ScC [Pnma], dilute solid solution of arsenic; r²SCAN; enthalpy of solution of As substituting for C 0.23 eV; C-site substitutional solution enthalpy of As at solute saturation 2.66 eV; volume change per As atom substituting for C 14.3 Å^3